Computed values

| Crystal | Space group | Case | Theory | Remark | Result |
|---|---|---|---|---|---|
| Mo2Co5Ir | Amm2 | - | PBEsol | - | density of states within about 0.2 eV of the Fermi level 0.836 states/eV per atom; spin polarisation near the Fermi level 4.63 %; largest spin moment on one atom 0.535 μB |
| Ag9Li | Pmmm | - | HISS | - | density of states within about 0.2 eV of the Fermi level 0.231 states/eV per atom |
| triclinic BaGa | P-1 | - | HSE06 | - | density of states within about 0.2 eV of the Fermi level 0.480 states/eV per atom |
| monoclinic Hf3SSe3Te2 | Cm | -2.25% axial strain along [010] at fixed cross-section | rev-vdW-DF2 | - | density of states within about 0.2 eV of the Fermi level 0.167 states/eV per atom; energy relative to the unstrained cell 3.993 meV/atom; uniaxial stress, positive in tension -2.069 GPa |
| tetragonal AgCu3Zn4 | P4/mmm | ε_[001] = +1.5%, uniaxial | PBEsol | - | density of states within about 0.2 eV of the Fermi level 0.261 states/eV per atom |
| tetragonal MgMn2Ti | P4/mmm | - | WC | doubtful | density of states within about 0.2 eV of the Fermi level 0.892 states/eV per atom; mean Fermi velocity 2.625 10⁵ m/s; spin polarisation near the Fermi level -49.85 %; largest spin moment on one atom 2.145 μB |
| D019 Ir3Mo | - | - | r2SCAN | doubtful | density of states within about 0.2 eV of the Fermi level 0.645 states/eV per atom |
| hexagonal CGa2Mo2 | P63/mmc | +1.6% axial strain along [0001] at fixed cross-section | r2SCAN | - | density of states within about 0.2 eV of the Fermi level 0.388 states/eV per atom; energy relative to the unstrained cell 4.306 meV/atom; uniaxial stress, positive in tension 5.654 GPa |
| trigonal AgAl3Ti | P3m1 | at 10 gigapascals | OFR2 | - | density of states within about 0.2 eV of the Fermi level 0.571 states/eV per atom |
| fluorite-type PtSn2 | Fm-3m | +1.5% biaxial strain in the (111) plane | HISS+SOC | - | density of states within about 0.2 eV of the Fermi level 0.279 states/eV per atom; mean Fermi velocity 9.394 10⁵ m/s; energy relative to the unstrained cell 5.144 meV/atom; mean in-plane stress, positive in tension 2.424 GPa |
| monoclinic Ba4Se3 | C2/m | in the Sr4Se3 lattice | optB86b-vdW | - | density of states within about 0.2 eV of the Fermi level 0.623 states/eV per atom |
| trigonal Cr2PdTe6 | P-31m | ε_[11-20] = -0.5%, uniaxial | rev-vdW-DF2 | - | density of states within about 0.2 eV of the Fermi level 0.442 states/eV per atom; spin polarisation near the Fermi level 34.60 %; largest spin moment on one atom 2.683 μB; energy relative to the unstrained cell 0.091 meV/atom; uniaxial stress, positive in tension -0.244 GPa |